Calculated properties

amorphous Se-Sb-Ge (27 at.% Sb and 5 at.% Ge, balance Se); r2SCAN+rVV10 (remark: a learned potential made the glass; this method failed its lab check; its conductivities tend to be low); Allen-Feldman thermal conductivity at 600 K: 0.156 W/m·K
amorphous Hf79Ti21 oxide; r2SCAN+rVV10 (remark: a learned potential made the glass; this method failed its lab check; its conductivities tend to be low); Allen-Feldman thermal conductivity at 600 K: 1.02 W/m·K
amorphous hafnium aluminum oxide (Al/(Hf+Al) = 0.46); r2SCAN+rVV10 (remark: a learned potential made the glass; this method failed its lab check; its conductivities tend to be low); Allen-Feldman thermal conductivity at 600 K: 1.04 W/m·K
amorphous S-Se-Ge (37 at.% Se and 6 at.% Ge, balance S); r2SCAN+rVV10 (remark: a learned potential made the glass; this method failed its lab check; its conductivities tend to be low); Allen-Feldman thermal conductivity at 600 K: 0.129 W/m·K
amorphous Se-Ge-S-Sb (29 at.% Ge, 22 at.% S and 12 at.% Sb, balance Se); r2SCAN+rVV10 (remark: a learned potential made the glass; this method failed its lab check; its conductivities tend to be low); Allen-Feldman thermal conductivity at 600 K: 0.173 W/m·K
amorphous aluminum silicon boron oxide (Si/(Al+Si+B) = 0.26, B/(Al+Si+B) = 0.05); r2SCAN+rVV10 (remark: a learned potential made the glass; this method failed its lab check; its conductivities tend to be low); Allen-Feldman thermal conductivity at 600 K: 1.43 W/m·K
amorphous HfYON (27.5 at.% Hf, 11.8 at.% Y, 36.4 at.% O and 24.3 at.% N); r2SCAN+rVV10 (remark: a learned potential made the glass; this method failed its lab check; its conductivities tend to be low); Allen-Feldman thermal conductivity at 600 K: 0.905 W/m·K
amorphous silicon strontium calcium oxide (Si$_{0.8}$Sr$_{0.12}$Ca$_{0.08}$O$_{1.8}$); r2SCAN+rVV10 (remark: a learned potential made the glass; this method failed its lab check; its conductivities tend to be low); Allen-Feldman thermal conductivity at 100 K: 0.401 W/m·K; Allen-Feldman thermal conductivity at 150 K: 0.549 W/m·K; Allen-Feldman thermal conductivity at 200 K: 0.652 W/m·K; Allen-Feldman thermal conductivity at 250 K: 0.726 W/m·K; Allen-Feldman thermal conductivity at 400 K: 0.861 W/m·K; Allen-Feldman thermal conductivity at 500 K: 0.911 W/m·K
amorphous Te-Si-In (22 at.% Si and 17 at.% In, balance Te); r2SCAN+rVV10 (remark: a learned potential made the glass; this method failed its lab check; its conductivities tend to be low); Allen-Feldman thermal conductivity at 600 K: 0.118 W/m·K
amorphous Te-Si (45 at.% Si, balance Te); r2SCAN+rVV10 (remark: a learned potential made the glass; this method failed its lab check; its conductivities tend to be low); Allen-Feldman thermal conductivity at 100 K: 0.113 W/m·K; Allen-Feldman thermal conductivity at 150 K: 0.122 W/m·K; Allen-Feldman thermal conductivity at 200 K: 0.126 W/m·K; Allen-Feldman thermal conductivity at 250 K: 0.129 W/m·K; Allen-Feldman thermal conductivity at 400 K: 0.133 W/m·K; Allen-Feldman thermal conductivity at 500 K: 0.134 W/m·K
amorphous Te-Ge-Sb-Se (37 at.% Ge, 14 at.% Sb and 10 at.% Se, balance Te); r2SCAN+rVV10 (remark: a learned potential made the glass; this method failed its lab check; its conductivities tend to be low); Allen-Feldman thermal conductivity at 600 K: 0.178 W/m·K
amorphous SiON (38.3 at.% Si, 32.1 at.% O and 29.6 at.% N); r2SCAN+rVV10 (remark: a learned potential made the glass; this method failed its lab check; its conductivities tend to be low); Allen-Feldman thermal conductivity at 100 K: 0.455 W/m·K; Allen-Feldman thermal conductivity at 150 K: 0.707 W/m·K; Allen-Feldman thermal conductivity at 200 K: 0.898 W/m·K; Allen-Feldman thermal conductivity at 250 K: 1.04 W/m·K; Allen-Feldman thermal conductivity at 400 K: 1.30 W/m·K; Allen-Feldman thermal conductivity at 500 K: 1.40 W/m·K
amorphous aluminum hafnium magnesium oxide (Hf/(Al+Hf+Mg) = 0.37, Mg/(Al+Hf+Mg) = 0.24); r2SCAN+rVV10 (remark: a learned potential made the glass; this method failed its lab check; its conductivities tend to be low); Allen-Feldman thermal conductivity at 600 K: 1.18 W/m·K
amorphous HfAlLaSiON (17 at.% Hf, 16.2 at.% Al, 1.8 at.% La, 1.8 at.% Si, 60 at.% O and 3.2 at.% N); r2SCAN+rVV10 (remark: a learned potential made the glass; this method failed its lab check; its conductivities tend to be low); Allen-Feldman thermal conductivity at 100 K: 0.369 W/m·K; Allen-Feldman thermal conductivity at 150 K: 0.537 W/m·K; Allen-Feldman thermal conductivity at 200 K: 0.672 W/m·K; Allen-Feldman thermal conductivity at 250 K: 0.773 W/m·K; Allen-Feldman thermal conductivity at 400 K: 0.944 W/m·K; Allen-Feldman thermal conductivity at 500 K: 0.999 W/m·K
amorphous B$_{0.611}$C$_{0.084}$N$_{0.305}$:H (5 at.% H, 2.771 g/cc); r2SCAN+rVV10 (remark: a learned potential made the glass; this method failed its lab check; its conductivities tend to be low); Allen-Feldman thermal conductivity at 100 K: 0.463 W/m·K; Allen-Feldman thermal conductivity at 150 K: 0.869 W/m·K; Allen-Feldman thermal conductivity at 200 K: 1.27 W/m·K; Allen-Feldman thermal conductivity at 250 K: 1.62 W/m·K; Allen-Feldman thermal conductivity at 400 K: 2.33 W/m·K; Allen-Feldman thermal conductivity at 500 K: 2.60 W/m·K
amorphous Si16Sb12Te49S23; r2SCAN+rVV10 (remark: a learned potential made the glass; this method failed its lab check; its conductivities tend to be low); Allen-Feldman thermal conductivity at 600 K: 0.119 W/m·K
amorphous Ge-Te-Se (33 at.% Te and 28 at.% Se, balance Ge); r2SCAN+rVV10 (remark: a learned potential made the glass; this method failed its lab check; its conductivities tend to be low); Allen-Feldman thermal conductivity at 100 K: 0.133 W/m·K; Allen-Feldman thermal conductivity at 150 K: 0.139 W/m·K; Allen-Feldman thermal conductivity at 200 K: 0.142 W/m·K; Allen-Feldman thermal conductivity at 250 K: 0.143 W/m·K; Allen-Feldman thermal conductivity at 400 K: 0.145 W/m·K; Allen-Feldman thermal conductivity at 500 K: 0.145 W/m·K
amorphous Si62C38 at 2.430 g/cm³; r2SCAN+rVV10 (remark: a learned potential made the glass; this method failed its lab check; its conductivities tend to be low); Allen-Feldman thermal conductivity at 100 K: 0.412 W/m·K; Allen-Feldman thermal conductivity at 150 K: 0.616 W/m·K; Allen-Feldman thermal conductivity at 200 K: 0.748 W/m·K; Allen-Feldman thermal conductivity at 250 K: 0.833 W/m·K; Allen-Feldman thermal conductivity at 400 K: 0.955 W/m·K; Allen-Feldman thermal conductivity at 500 K: 0.990 W/m·K
amorphous tin indium germanium oxide (In/(Sn+In+Ge) = 0.35, Ge/(Sn+In+Ge) = 0.16); r2SCAN+rVV10 (remark: a learned potential made the glass; this method failed its lab check; its conductivities tend to be low); Allen-Feldman thermal conductivity at 600 K: 0.903 W/m·K
amorphous titanium bismuth tungsten oxide (Ti$_{0.85}$Bi$_{0.1}$W$_{0.05}$O$_2$); r2SCAN+rVV10 (remark: a learned potential made the glass; this method failed its lab check; its conductivities tend to be low); Allen-Feldman thermal conductivity at 100 K: 0.458 W/m·K; Allen-Feldman thermal conductivity at 150 K: 0.688 W/m·K; Allen-Feldman thermal conductivity at 200 K: 0.856 W/m·K; Allen-Feldman thermal conductivity at 250 K: 0.977 W/m·K; Allen-Feldman thermal conductivity at 400 K: 1.17 W/m·K; Allen-Feldman thermal conductivity at 500 K: 1.23 W/m·K
amorphous Si-H-N-O (17 at.% H, 15 at.% N and 10 at.% O, balance Si, 2.235 g/cc); r2SCAN+rVV10 (remark: a learned potential made the glass; this method failed its lab check; its conductivities tend to be low); Allen-Feldman thermal conductivity at 100 K: 0.356 W/m·K; Allen-Feldman thermal conductivity at 150 K: 0.478 W/m·K; Allen-Feldman thermal conductivity at 200 K: 0.552 W/m·K; Allen-Feldman thermal conductivity at 250 K: 0.598 W/m·K; Allen-Feldman thermal conductivity at 400 K: 0.664 W/m·K; Allen-Feldman thermal conductivity at 500 K: 0.684 W/m·K
amorphous zirconium lanthanum aluminum silicon oxide (La/(Zr+La+Al+Si) = 0.31, Al/(Zr+La+Al+Si) = 0.25, Si/(Zr+La+Al+Si) = 0.07); r2SCAN+rVV10 (remark: a learned potential made the glass; this method failed its lab check; its conductivities tend to be low); Allen-Feldman thermal conductivity at 600 K: 0.977 W/m·K
amorphous hafnium aluminum zirconium oxide (Hf$_{0.77}$Al$_{0.15}$Zr$_{0.08}$O$_{1.925}$); r2SCAN+rVV10 (remark: a learned potential made the glass; this method failed its lab check; its conductivities tend to be low); Allen-Feldman thermal conductivity at 600 K: 1.03 W/m·K
amorphous HfLaON (21.6 at.% Hf, 17 at.% La, 46.6 at.% O and 14.7 at.% N); r2SCAN+rVV10 (remark: a learned potential made the glass; this method failed its lab check; its conductivities tend to be low); Allen-Feldman thermal conductivity at 600 K: 0.851 W/m·K